## Mg2In2O5 (space group R3m), +1.5% uniaxial strain along [0001]
r2SCAN+D3(BJ) results
direction-averaged optical dielectric constant: 3.659
n_avg (long-wavelength limit, mean over directions): 1.913
extraordinary minus ordinary refractive index: -0.055

## NbCsRb2Se4 (space group #121)
AM05 results
direction-averaged optical dielectric constant: 3.354
n_avg (long-wavelength limit, mean over directions): 1.831
extraordinary minus ordinary refractive index: -0.059